a-HfO2 slab with 6.7 surface OH per nm², reaction O-H* + MoCl5 → O-MoCl4* + HCl at a full inhibitor layer of ethanol (bound by EtOH + OH* → C2H5O* + H2O; 5.9 per nm²), less one molecule per cell,, slab cell with a surface area of 1.19 nm²; r²SCAN+rVV10 (remark: not checked against measurements; from a constrained structure, not a true saddle; one patch of a glass that a learned potential made); saddle-point energy relative to the isolated reactants: -0.36 eV; transition-state destabilization by the inhibitor (positive if raised), inhibited minus uninhibited surface at their respective best sites: 1.58 eV
clean Ru(0001) surface, reaction HfCp(NMe2)3 → Hf(C5H5)(NMe2)2* + NMe2* (HfCp(NMe2)3 = (cyclopentadienyl)tris(dimethylamido)hafnium) at a full inhibitor layer of hexanethiol (bound by HexSH → C6H13S* + ½ H2; 5.7 per nm²), less one molecule per cell,, slab cell with a surface area of 1.57 nm²; rev-vdW-DF2//r²SCAN+rVV10 (remark: not checked against measurements; a structure isn't fully relaxed; from a constrained structure, not a true saddle; the inhibitors move aside, over an unknown barrier); saddle-point energy relative to the isolated reactants: 5.15 eV; activation barrier from the adsorbed state: 5.80 eV; transition-state destabilization by the inhibitor (positive if raised), inhibited minus uninhibited surface at their respective best sites: 6.92 eV
a-SiO2 slab with 4.1 surface OH per nm², reaction O-H* + MoF6 → O-MoF5* + HF at a full inhibitor layer of butylphosphonic acid (bound by BuPO3H2 + OH* → PC4H10O3* + H2O; 3.4 per nm²), less one molecule per cell,, slab cell with a surface area of 1.45 nm²; HSE06-D3(BJ)//r²SCAN+rVV10 (remark: not checked against measurements; an unconfirmed saddle; one patch of a glass that a learned potential made; the slab has a lower form); saddle-point energy relative to the isolated reactants: 0.55 eV; activation barrier from the adsorbed state: 1.52 eV
amorphous Zn2SiO4 network, reaction Zn-O + H2O → Zn-OH + H-O of one molecule with one Zn-O bond, at one 2.09 Å bond picked for a low product, with the attacked Zn bonded to 4 O, and the leaving O to 1 Si and 2 Zn at angles of 97° and 137° to the bond; PBE0-D3(BJ) on r²SCAN+rVV10 geometries (remark: barely checked against measurements; a learned potential made the glass; probably about 0.2 eV too low, to judge by coupled cluster on molecules; the search is unsure in glasses with a metal; a higher saddle may lie on the way); TS energy (relative to the isolated molecule and bare glass): -0.29 eV; barrier height from the molecule's lowest-energy configuration adjacent to the bond: 0.70 eV
a-Al2O3 slab with 7.2 surface OH per nm², reaction Mo(C6H6)2 → Mo(C6H6)* + C6H6, slab cell with a surface area of 1.11 nm²; optB88-vdW//r²SCAN+rVV10 (remark: r2SCAN+rVV10 missed its lab check on barriers; a higher saddle may lie on the way; a lower path may exist; a structure isn't fully relaxed; one patch of a glass that a learned potential made; the slab has a lower form); saddle-point energy relative to the isolated reactants: 0.62 eV
amorphous Si3N4 with 4.3 NH2 and 4.3 NH per nm², reaction RuO4 → RuO4* (in which the surface's Si-N bond parts) at a full inhibitor layer of benzenethiol (bound by PhSH + NH2* → C6H5S* + NH3; 3.4 per nm²), less one molecule per cell,, 1.16 nm² cell; HSE06-D3(BJ)//r²SCAN+rVV10 (remark: not checked against measurements; a higher saddle may lie on the way; from a constrained structure, not a true saddle; its edge-sharing tetrahedra may be unusually reactive; one patch of a glass that a learned potential made; the slab has a lower form); saddle-point energy relative to the isolated reactants: 1.52 eV; activation barrier from the adsorbed state: 2.07 eV; transition-state destabilization by the inhibitor (positive if raised), inhibited minus uninhibited surface at their respective best sites: 0.96 eV
TiN(100) (clean surface), reaction Ru(tmm)(CO)3 → Ru(tmm)(CO)2* + CO* (Ru(tmm)(CO)3 = tricarbonyl(trimethylenemethane)ruthenium) at a full inhibitor layer of benzenethiol (bound by PhSH → C6H5S* + ½ H2; 2.8 per nm²), less one molecule per cell,, slab cell with a surface area of 1.78 nm²; optB88-vdW//r²SCAN+rVV10 (remark: not checked against measurements; a spectator ligand has slipped on or left its metal; an unconfirmed saddle); saddle-point energy relative to the isolated reactants: 0.28 eV; transition-state destabilization by the inhibitor (positive if raised), inhibited minus uninhibited surface at their respective best sites: 0.85 eV
clean Cu(111) surface, reaction C3H7Cl2Si* + H2 → C3H8Cl2Si + H* at a full inhibitor layer of trichloro(propyl)silane (bound by Si(nPr)Cl3 → SiC3H7Cl2* + Cl*; 2.0 per nm²), slab cell with a surface area of 1.48 nm²; rev-vdW-DF2//r²SCAN+rVV10 (remark: r2SCAN+rVV10 missed its lab check on layers' densities and losses); saddle-point energy relative to the isolated reactants: 0.68 eV; largest barrier from a minimum on the path itself: 0.49 eV; reaction energy from the separated reactants to the adsorbed products: 0.10 eV; reaction energy from the separated reactants to the separated products: 0.86 eV; energy required to desorb the gaseous product: 0.77 eV
clean W(110) surface, reaction [C2H6N]* + Hf(OtBu)4 → OtBu* + [C2H6N]Hf(OtBu)3 (Hf(OtBu)4 = tetrakis(tert-butoxo)hafnium) at a full inhibitor layer of bis(dimethylamino)dimethylsilane (bound by SiMe2(NMe2)2 → SiC4H12N* + C2H6N*; 1.3 per nm²), slab cell with a surface area of 1.48 nm²; r²SCAN+rVV10 (remark: not checked against measurements; from a constrained structure, not a true saddle); saddle-point energy relative to the isolated reactants: 3.56 eV; activation barrier from the adsorbed state: 4.48 eV
clean Mo(110) surface, reaction MoOCl4 → MoOCl3* + Cl* at a full inhibitor layer of trimethoxy(propyl)silane (bound by Si(nPr)(OMe)3 → SiC5H13O2* + CH2O* + ½ H2; 2.0 per nm²), slab cell with a surface area of 1.54 nm²; r²SCAN+rVV10 (remark: not checked against measurements; an unconfirmed saddle; the inhibitors move aside, over an unknown barrier); saddle-point energy relative to the isolated reactants: -3.89 eV; activation barrier from the adsorbed state: 0.18 eV
hydrogenated amorphous carbon (a-C:H) with 36% H (modelled as C96H54), reaction C=C + HF → C(F)-CH of one molecule with one C=C bond, at one 1.34 Å bond picked for a low transition state, with the attacked C bonded to 3 C, and the double bond's other C to 1 H and 2 C at angles of 116° and 128° to the bond; r²SCAN+rVV10 (remark: barely checked against measurements; the glass is a bond-switching model; probably about 0.2 eV too low, to judge by coupled cluster on molecules); TS energy (relative to the isolated molecule and bare glass): 0.49 eV; barrier height from the molecule's lowest-energy configuration adjacent to the bond: 0.92 eV
wz-CoO(0001) with 5.7 bridging OH nm⁻², as a model of the native oxide on cobalt, reaction [C5H7O2]* + Ru(EtCp)2 → EtCp* + [C5H7O2]Ru(EtCp)* (Ru(EtCp)2 = bis(ethylcyclopentadienyl)ruthenium) at a full inhibitor layer of acetylacetone (enol) (bound by Hacac + OH* → C5H7O2* + H2O; 2.8 per nm²), slab cell with a surface area of 1.40 nm²; rev-vdW-DF2//r²SCAN+rVV10 (remark: not checked against measurements; a structure isn't fully relaxed; from a constrained structure, not a true saddle; this method nearly closes the oxide's gap); saddle-point energy relative to the isolated reactants: 5.28 eV; activation barrier from the adsorbed state: 5.97 eV